Calculated properties

Compound & Space group & Case & Method & Remark & Result \\
\hline
Ruddlesden-Popper SnBa$_2$O$_4$ & - & K replacing Ba (K$_{Ba}$), in the growth that favours it most & r²SCAN with HSE06 band edges & further charges may be stable & formation energy for E$_F$ in the middle of the band gap -0.13 eV \\
PtS2 & R-3m & As on S's site & r²SCAN+rVV10 with HSE06 band edges & - & unpaired-spin count for q = +1 0.00; unpaired-spin count for q = 0 1; unpaired-spin count for q = -1 0.00 \\
Sr2Ca2SbAsO & I4mm & (210) surface, ending in Sr2Ca2SbAsO over Sr2Ca2SbAsO, from the bulk band edges & r²SCAN+rVV10 & - & electron affinity 2.21 eV \\
cubic SnBaO$_3$(100) surface & - & outermost layer SnO$_2$, subsurface BaO and, on the other side, outermost layer BaO, subsurface SnO$_2$ & DFT (r2SCAN) & - & average surface formation energy 1.21 J/m²; filled surface-state position with respect to the VB maximum 0.30 eV; bulk CBM minus lowest unoccupied surface-state energy 0.70 eV; mean direction-averaged surface stress (tensile positive) 2.1 N/m \\
AlGaN$_2$ & Pmc2$_1$ & N on the Ga site (N$_{Ga}$) & r²SCAN with HSE06 band edges & - & (1+/2+) defect level above the top of the valence band 0.92 eV; (1+/2+) defect level below the bottom of the conduction band 3.46 eV; (0/1+) defect level above the top of the valence band 2.21 eV; (0/1+) defect level below the bottom of the conduction band 2.16 eV; (1−/0) defect level above the top of the valence band 2.33 eV; (1−/0) defect level below the bottom of the conduction band 2.05 eV \\
Ba2TeSe & R-3m & (21-34) surface, ending in Ba2TeSe over Ba2TeSe, from the bulk band edges & r²SCAN+rVV10 & - & IP 4.49 eV \\
layered perovskite RuSr$_2$O$_4$(001) surface & - & outermost layer O, subsurface Sr & DFT (r2SCAN) & - & electron work function 2.39 eV \\
Sm3DyHo4 & Pmn21 & - & DFT (r2SCAN) & - & site-projected moment m(Dy), neglecting 4f moments 0.34 μB \\
Ag$_4$K$_2$S$_3$ & C2/m & Ag-site vacancy (V$_{Ag}$), site 4i at 0.49 0 0.62 & hybrid DFT (HSE06) & - & (1−/0) defect level above the top of the valence band 0.03 eV; (1−/0) defect level below the bottom of the conduction band 0.85 eV \\
Ca$_2$GeSiN$_4$ & I-4 & C replacing N (C$_{N}$) & DD-RSH-CAM & - & (2+/3+) defect level above the top of the valence band 1.47 eV; (2+/3+) defect level below the bottom of the conduction band 4.08 eV; (1−/0) defect level above the top of the valence band 2.32 eV; (1−/0) defect level below the bottom of the conduction band 3.24 eV \\
AlLa$_3$O$_6$ & Cmc2$_1$ & N replacing O (N$_{O}$), site 4a at 0 0.45 0.69 & r²SCAN with HSE06 band edges & further charges may be stable & emission linewidth at room temperature for electron capture by the 0 charge state 0.67 eV \\
BaCl$_2$·H$_2$O & Pnma & native O interstitial (O$_{i}$) & hybrid DFT (HSE06) & - & (1+/2+) defect level above the top of the valence band 0.31 eV; (1+/2+) defect level below the bottom of the conduction band 6.30 eV; (0/1+) defect level above the top of the valence band 0.92 eV; (0/1+) defect level below the bottom of the conduction band 5.70 eV; (2−/0) defect level above the top of the valence band 2.86 eV; (2−/0) defect level below the bottom of the conduction band 3.75 eV \\
AlZnPS & R3m & neutral Al-site vacancy (V$_{Al}$), Al-rich & DFT (r2SCAN) & - & E$_f$ 5.43 eV \\
zinc-blende GaP & F-43m & O on P's site next to a vacancy of P & hybrid DFT (HSE06) & the host may rearrange around O_P–v_P(0); O_P–v_P can rearrange into a lower defect; v_P can rearrange into a lower defect & association energy (energy cost of separating the pair) for O$_{P}^{1+}$ + V$_{P}^{1-}$ → (O$_{P}$-V$_{P}$)$^{0}$ 1.19 eV \\
CaSr$_5$O$_6$(10-1) surface & C2/m & outermost layer CaSr5O6, subsurface CaSr5O6 & DFT (r2SCAN) & - & γ$_{surf}$ 0.63 J/m² \\
FeB-type NiY(001) surface & - & outermost layer NiY, subsurface NiY & DFT (r2SCAN) & - & mean of the two principal surface stresses (tension positive) 1.3 N/m \\
In$_2$Ba$_3$P$_4$ & C2/c & In on the Ba site (In$_{Ba}$), site 4e at 0 0.1 0.25 & r²SCAN+rVV10 with HSE06 band edges & further charges may be stable & (0/1+) defect level above the top of the valence band 0.72 eV; (0/1+) defect level below the bottom of the conduction band 1.10 eV; (1−/0) defect level above the top of the valence band 0.81 eV; (1−/0) defect level below the bottom of the conduction band 1.01 eV \\
GaN & - & Ga–Zn defect pair (Ga$_{i}$–Zn$_{Ga}$) & DFT (r2SCAN) & Zn_Ga–Ga_i(0) has rearranged away from the named sites & association energy (energy cost of separating the pair) for Zn$_{Ga}^{1-}$ + Ga$_{i}^{1+}$ → (Zn$_{Ga}$-Ga$_{i}$)$^{0}$ 1.25 eV \\
Sr2AlGeP & P21/m & La on Sr's site, site 2e at 0.23 0.25 0.96 & r²SCAN+rVV10 with HSE06 band edges & - & (0/1+) defect level above the top of the valence band 0.67 eV; (0/1+) defect level below the bottom of the conduction band 0.02 eV \\
CH$_3$CsN$_2$O & P2$_1$2$_1$2$_1$ & N–O exchange defect, charge: 0 & r²SCAN+rVV10 & ends as another defect, in which an exchanged atom lies far from the site that it was given & formation energy of a pair of neighbouring anti-site defects 0.86 eV \\
MoSCl$_3$ & C2/c & - & r²SCAN+U+rVV10 & - & d$_{NN}$(S–S) 2.01 Å; first-neighbor distance r(Mo–Cl) 2.35 Å \\
GaMnCu$_2$S$_4$(001) surface & I-42m & outermost layer half a plane of Cu, subsurface 2 S & DFT (r2SCAN) & - & electron work function 5.86 eV \\
Zr$_5$Ge$_4$ & P4$_1$2$_1$2 & neutral Ge-site vacancy (V$_{Ge}$), site 8b at 0.14 0.8 0.92, Ge-rich & DFT (r2SCAN) & - & defect formation energy (no ionic relaxation) 3.67 eV; change in total magnetic moment 0.0 μB \\
AgS$_2$O$_6$F$_2$ & P-1 & - & hybrid DFT (HSE06) & - & calculated E$_g$ (monolayer) 2.23 eV \\